Calculated properties

initially clean asymmetric-dimer Ge(100)-p(2×2) with O added to a coverage of 1.6 × 10¹⁴ atoms/cm², recoil ejection of Ge from the surface, kick along the outward normal to the Ge atom, which has 3 Ge-Ge and 2 Ge-O bonds to the surface and lies 0.82 Å below the highest atom, 1.28 nm² cell at 0 K, one trajectory after a recoil of 5.984 eV, the departing fragment being the kicked atoms with any ligands that hung on them, less any that have broken away by r²SCAN molecular dynamics → kinetic energy associated with the fragment's normal velocity at 14.63 fs 4.90 eV, kinetic energy associated with the fragment's normal velocity at 27.8 fs 3.67 eV, kinetic energy associated with the fragment's normal velocity at 45.05 fs 3.26 eV, kinetic energy associated with the fragment's normal velocity at 62.99 fs 2.60 eV, kinetic energy associated with the fragment's normal velocity at 83.99 fs 1.71 eV, kinetic energy associated with the fragment's normal velocity at 110.99 fs 0.90 eV
amorphous HfO2 (6.7 OH per nm²) after substitution of F for OH at 1.7 per nm², recoil ejection of HfF from the surface, single-trajectory MD, 17.91 eV recoil of the whole HfF group along the outward surface normal, 5 Hf-O bonds to the surface, Hf 3.22 Å below the highest atom, 1.19 nm² cell, 0 K, departing fragment including ligands taken along by the kicked atoms and excluding any that broke off by r²SCAN molecular dynamics (remark: may be off, as the trajectory didn't conserve energy well; a learned potential made the glass) → kinetic energy associated with the fragment's normal velocity at 13.3 fs 15.96 eV, kinetic energy associated with the fragment's normal velocity at 26.8 fs 12.66 eV, kinetic energy associated with the fragment's normal velocity at 41.8 fs 9.40 eV, kinetic energy associated with the fragment's normal velocity at 58.3 fs 7.41 eV, kinetic energy associated with the fragment's normal velocity at 77.8 fs 5.79 eV, kinetic energy associated with the fragment's normal velocity at 101.8 fs 3.35 eV